Calculated properties

## Mg3InAlO6 (R3m), N substituting for O (site 3 of 6), 1 in 18
r²SCAN results
unit-cell parameter a: 3.281 Å
c-axis lattice parameter: 40.57 Å
average distance from the dopant site to its 3 nearest neighbors: 1.913 Å
change in average atomic volume: 0.550 %

## ordered Sn1.5Ge0.5SiN4 (R3m)
r²SCAN results
unit-cell parameter a: 5.998 Å
c-axis lattice parameter: 14.73 Å

## LaMn3Ge2 (P63/mmc), Cu_Mn (7-fold site), 16.7% Cu doping
r²SCAN results
remark: doubtful: the cells may be in different spin or electronic states, so their differences needn't come from the stated change
unit-cell parameter a: 4.222 Å
c-axis lattice parameter: 14.36 Å
average distance from the dopant site to its 7 nearest neighbors: 2.561 Å
change in average atomic volume: -3.122 %

## Mg2PtAg3O6, (010) film, about 14 Å thick ({11-20} on the underlying hexagonal axes)
PBEsol results
unit-cell parameter a: 5.297 Å
length of lattice vector b: 6.368 Å
⟨dNN⟩: 2.008 Å
geometric thickness (center to center of the outermost atoms): 12.13 Å

## Ta2VRu5 (Pbam)
r²SCAN results
unit-cell parameter a: 5.346 Å
length of lattice vector b: 10.34 Å
c-axis lattice parameter: 4.227 Å

## Cr3Si-type V3Pt, Hf_V, 1/24 substitution
PBEsol results
unit-cell parameter a: 4.782 Å
average distance from the dopant site to its 14 nearest neighbors: 2.833 Å
change in average atomic volume: 1.796 %

## Hf2TiSSe5 (Cm)
r2SCAN+D3(BJ) results
unit-cell parameter a: 13.77 Å
length of lattice vector b: 3.666 Å
c-axis lattice parameter: 8.816 Å

## indium monotelluride (I4/mcm), Sc_In (4-fold site), 1/16 substitution
PBEsol results
unit-cell parameter a: 8.312 Å
c-axis lattice parameter: 7.058 Å
average distance from the dopant site to its 4 nearest neighbors: 2.797 Å
change in average atomic volume: -0.118 %

## SrGaSi (I41md)
r²SCAN results
unit-cell parameter a: 4.393 Å
c-axis lattice parameter: 14.67 Å

## InGaSe3 (P21/m)
rVV10 results
unit-cell parameter a: 6.960 Å
length of lattice vector b: 3.971 Å
c-axis lattice parameter: 10.63 Å
mass per unit volume: 4.952 g cm⁻³
⟨dNN⟩: 2.524 Å
conventional unit cell angle β: 105.8 degrees

## Ca2RuH6 (Fm-3m), La_Ca, 1/8 substitution
r²SCAN results
unit-cell parameter a: 7.237 Å
average distance from the dopant site to its 12 nearest neighbors: 2.584 Å
change in average atomic volume: 2.184 %

## Ti2Cu3Si (P63/mmc)
PBEsol results
unit-cell parameter a: 4.843 Å
c-axis lattice parameter: 7.706 Å
mass per unit volume: 6.673 g cm⁻³
⟨dNN⟩: 2.504 Å
shortest interatomic contact: 2.378 Å

## AlB2-type zirconium diboride, Sb_Zr, 1/8 substitution
r²SCAN results
unit-cell parameter a: 3.159 Å
c-axis lattice parameter: 3.645 Å
average distance from the dopant site to its 12 nearest neighbors: 2.632 Å
change in average atomic volume: 2.092 %

## tetragonal yttrium disilicide, Mg_Si, 1/20 substitution
r²SCAN results
unit-cell parameter a: 4.007 Å
c-axis lattice parameter: 14.53 Å
average distance from the dopant site to its 3 nearest neighbors: 2.464 Å
change in average atomic volume: 1.450 %

## CaBiO2I (I4mm)
HSE06 results
unit-cell parameter a: 3.984 Å
c-axis lattice parameter: 13.60 Å
mass per unit volume: 6.278 g cm⁻³
⟨dNN⟩: 2.495 Å
shortest interatomic contact: 2.227 Å

## D019 MoCo3, Sb_Co, 1/18 substitution
r²SCAN results
remark: doubtful
unit-cell parameter a: 5.125 Å
c-axis lattice parameter: 4.172 Å
average distance from the dopant site to its 12 nearest neighbors: 2.641 Å
change in average atomic volume: 4.245 %

## auricupride (AuCu3), Mn_Cu, 1/24 substitution
r²SCAN results
unit-cell parameter a: 3.747 Å
average distance from the dopant site to its 12 nearest neighbors: 2.675 Å
change in average atomic volume: 0.840 %

## TaNb2AlB8 (P6/mmm), C_B (site 2 of 2), 1/32 substitution
r²SCAN results
unit-cell parameter a: 3.036 Å
c-axis lattice parameter: 13.60 Å
average distance from the dopant site to its 3 nearest neighbors: 1.706 Å
change in average atomic volume: -0.146 %

## Mg3La2Zn3 (R3m), Ni substituting for Zn (site 1 of 3), 1 in 12
r²SCAN results
unit-cell parameter a: 5.054 Å
c-axis lattice parameter: 24.70 Å
average distance from the dopant site to its 8 nearest neighbors: 2.978 Å
change in average atomic volume: -1.004 %

## In3Te (R-3m)
r²SCAN results
unit-cell parameter a: 4.181 Å
c-axis lattice parameter: 23.39 Å
mass per unit volume: 6.639 g cm⁻³
⟨dNN⟩: 3.097 Å
shortest interatomic contact: 3.091 Å

## ZrPtIn (F-43m)
r²SCAN results
unit-cell parameter a: 6.410 Å

## scheelite-type SrMoO4 (I41/a)
r²SCAN results
unit-cell parameter a: 5.419 Å
c-axis lattice parameter: 11.99 Å
measured: a = 5.371, c = 11.964 Å (tetragonal)

## Cu5Al11 (P4mm)
r²SCAN results
unit-cell parameter a: 3.870 Å
c-axis lattice parameter: 15.34 Å

## CdSiP2 (I-42d), B substituting for Si, 25% B
r²SCAN results
unit-cell parameter a: 5.637 Å
c-axis lattice parameter: 10.15 Å
average distance from the dopant site to its 4 nearest neighbors: 2.017 Å
change in average atomic volume: -5.149 %